First-principles data

baddeleyite-type hafnium oxide, vacancy–Ba complex (V_O–Ba_Hf), at the O site with 3 Hf neighbors (average distance 2.08 Å), spin moment 1 μB in the +1 charge state and 0 μB in the 0 charge state
functional: DFT-r2SCAN
remark: one charge is never the lowest (negative U)
mass-weighted displacement ΔQ between the charge states (+1/0): 2.72 amu^½ Å
largest displacement of an atom between the charge states (+1/0): 0.24 Å

4H-silicon carbide, vacancy–Ga complex (V_Si–Ga_Si), hexagonal–hexagonal Si site pair, spin magnetic moment per defect of 2 μB at charge -1 and 3 μB at charge -2
functional: HISS
remark: the same atoms are lower as another defect; the spin is unsure; may be a broken-symmetry spin state; the pair isn't bound at some charges
mass-weighted displacement ΔQ between the charge states (-1/-2): 0.70 amu^½ Å
largest displacement of an atom between the charge states (-1/-2): 0.07 Å

bixbyite In2O3 [Ia-3], Pd on In's site, on the In site with 6 O neighbours at a mean 2.18 Å, net spin 0 μB at charge +1 and 1 μB at charge 0
functional: DFT-r2SCAN
remark: one charge would lose its carrier to a band
mass-weighted displacement ΔQ between the charge states (+1/0): 2.08 amu^½ Å
largest displacement of an atom between the charge states (+1/0): 0.24 Å

diamond cubic silicon, Mn–Au complex (Mn_i–Au_Si), total magnetization (μB): 3 for q = +1, 4 for q = 0
functional: DD-r2SCAN
remark: may be a broken-symmetry spin state
mass-weighted displacement ΔQ between the charge states (+1/0): 1.54 amu^½ Å
largest displacement of an atom between the charge states (+1/0): 0.08 Å